1. CH3I* dissociation to CH3* + I* on Ni-terminated δ-Ni2Si(100) (cell axes ordered b < a < c): r²SCAN+rVV10//rev-vdW-DF2 (remark: not checked against measurements) ΔEr (each adsorbed species calculated separately) -1.38 eV
2. dissociation of adsorbed COOH into adsorbed CO2 and adsorbed H on the Si-terminated (021) surface of C49-TiSi2 (indexed with a < c < b): rev-vdW-DF2 r(O···H) of the scissile bond in the transition structure 1.23 Å, ν‡ (magnitude of the imaginary frequency, fixed slab) 1179 cm-1, Q_ads^TS (Bader, net) -1.33 e, ZPE(TS) − ZPE(reactant state) -0.20 eV
3. e + Nb(NH2) → Nb+ + NH2- + e (ion-pair production, gas phase): ωB97M-V//ωB97X-D3(BJ) (remark: not checked against measurements; an atom's spin-orbit lowering may be too small) 0 K thermochemical threshold energy 9.75 eV
4. free-standing α-Ga2O3(10-10) slab (corundum, R-3c) with 7 cation layers, bare slab, Miller indices for a 5.0 × 5.0 × 13.4 Å cell: one-shot HSE06 on r²SCAN+rVV10 orbitals and geometries (remark: not checked against measurements; the k-mesh can miss a band edge) electron affinity measured from the bulk EC to the mean of the two surface vacuum levels 4.15 eV